Computed values

According to AM05, CaLiIn5 (space group P4/mmm, tetragonal) has a computed E_gap of 0.00 eV.
At the DFT (r2SCAN) level, Cu2CdSiS4 (space group Pmn2_1, orthorhombic) (at a pressure of 2.5 GPa) shows a computed E_gap of 1.56 eV. Measurements on Cu2CdSiS4 (orthorhombic, Pmn21) at ambient pressure find a band gap of 2.45 eV.
At the SG4 level, PdPtCl6 (space group R-3) shows a mean density of states in a window of roughly ±0.2 eV centred on EF of 0.877 states/eV per atom.
According to r2SCAN+SOC, KTlH2Br4 (space group I422, tetragonal) has a harmonic average of the effective mass of holes over crystal directions of 0.696 m0.
According to DFT-PBEsol, TaVMoIr (space group F-43m, cubic) has an electrical resistivity at 300 K of 47.9 uOhm cm.
According to hybrid DFT (HSE06), In3P2Sb (space group Cm, monoclinic) has a computed E_gap of 0.25 eV.
At the PBEsol+DMFT level, CrSe2 (space group R-3m) shows a largest paramagnetic-state d-shell local moment at long times of 2.710 μB and a highest instantaneous on-site magnetic moment of the d electrons of 3.075 μB.
At the rSCAN level, Mo6AlGe (space group Pm-3, cubic) (remark: doubtful: it includes the strain energy of another functional's geometry) shows an E_f of -0.23 eV/atom.
At the mBEEF level, CaHfNi2 (space group P4/mmm, tetragonal) shows an E_f of -0.31 eV/atom.
According to DFT (r2SCAN), ScGe2SbTe5 (space group Cm, monoclinic) has an atomic volume of 30.8 Å³ per atom.
At the PET-OMAD-S (machine-learned potential) level, InGaBP3 (space group P63mc) (-2% biaxial strain in the (0001) plane) shows a strain energy of 7.876 meV atom⁻¹ and an avg. in-plane stress (+ = tension) of -3.456 GPa.
At the SCAN+rVV10 level, Mg2Bi2AsP (space group C2, monoclinic) shows a harmonic average of the effective mass of holes over crystal directions of 0.156 m0.